formula  symmetry  theory  average volume per atom [Å^3/atom]
monoclinic Ba3Se2Br2  C2/m, no. 12  r2SCAN+rVV10  42.2